First-principles data

At the DFT-r2SCAN level, a Nb atom occupying a C lattice site in 4H-SiC (at the 2a Wyckoff position with 4 Si nearest neighbours, average distance 1.89 Å) shows a distance from the Nb atom to its nearest neighbour, C (charge -1) of 2.26 Å and a displacement of the Nb atom from the lattice site (charge -1) of 0.99 Å.
At the r2SCAN on HSE06 geometries level, the Au interstitial in m-HfO2 (charge +2, spin 1/2, about Ci symmetry, nucleus: Au with 4 O at 2.09 to 2.10 Å and 2 Hf at 2.61 Å, part of the defect and with the most spin) (remark: transition-metal guests' couplings missed their lab check; this charge is never the stable one; the orbital term is left out, and may be large) shows an isotropic ¹⁹⁷Au hyperfine coupling a of -212 MHz and an axial ¹⁹⁷Au hyperfine coupling b (A∥ = a + 2b) of -20.9 MHz.